First-principles data

Task: estimate the optPBE-vdW result for AgGaSn₂ (space group P4/mmm).
Answer: cell volume per atom 23.7 Å³ per atom

Q: What does PBEsol give for KMgSb (space group P63/mmc)?
A: The heat of formation is -0.46 eV/atom.

Q: What does LDA give for VSi₂I₆ (space group C2/m)?
A: The cell volume per atom is 31.6 Å³ per atom.

Q: What does HSE06 give for ScNbMoGa (space group P4mm)?
A: The cell volume per atom is 17.6 Å³ per atom.

Q: What does HSE06 give for InAlPSb (space group Pmc2₁)?
A: The calculated VBM–CBM gap is 1.25 eV.

Q: What does PET-OMat-S (machine-learned potential) give for HfNi₆Sn (space group P4/mmm)?
A: The lowest ω_opt(Γ) (< 0 if imaginary) is 113.2 cm^-1.

Task: estimate the r2SCAN result for BaWF₆ (space group Fm-3m) (remark: without LO-TO splitting).
Answer: highest Γ-point phonon frequency 633 cm^-1

Q: What does DD-RSH-CAM give for ordered Cs₀.₇₅Rb₀.₂₅Br (space group Cmmm)?
A: The calculated E_g (direct) is 7.586 eV.

Q: What does MS-B86bl give for vacancy-ordered double perovskite rubidium hexachlorotitanate?
A: The calculated VBM–CBM gap is 2.65 eV.

Q: What does PET-OMat-S (machine-learned potential) give for NaLi₂Lu₃S₆ (space group C2/m)?
A: The speed of sound (shear waves, polycrystal) is 2.459 km/s and the elastic Debye temperature θ_D is 297.5 K.

Task: estimate the LDA result for Sn₂GePb₅ (space group Pm).
Answer: DOS within ~0.2 eV of E_F 0.223 states/eV per atom

Q: What does r2SCAN give for ScGaAl2N4 (space group Pmm2) (+1% biaxial strain in the (001) plane)?
A: The longest Al–neighbour distance in the first coordination sphere is 1.921 Å and the ε_zz (z normal to the (001) plane) is -1.259 %.

Task: estimate the CHGNet 0.3.0+D3(BJ) (machine-learned potential) result for MgBe₂SeS₂ (space group Cc) (uniaxially strained by -2.4% along [001]) (remark: without LO-TO splitting).
Answer: highest Γ-point phonon frequency 508 cm^-1

Q: What does LDA give for In₃Zn₂Sn (space group P4/mmm)?
A: The DOS within ~0.2 eV of E_F is 0.430 states/eV per atom.

Q: What does r²SCAN+SOC give for ScCoIr₂B₂ (space group Cccm) (biaxially strained by +1% in the (010) plane)?
A: The cell volume per atom is 12.2 Å³ per atom.

Q: What does PBEsol give for PtCoO₂ (space group R-3m) (+3% (10-10) biaxial strain, out-of-plane dimension fixed)?
A: The average band velocity magnitude at E_F is 4.609 10⁵ m/s, the E_strain is 36.40 meV per atom and the ⟨σ_∥⟩ (tension positive) is 17.71 GPa.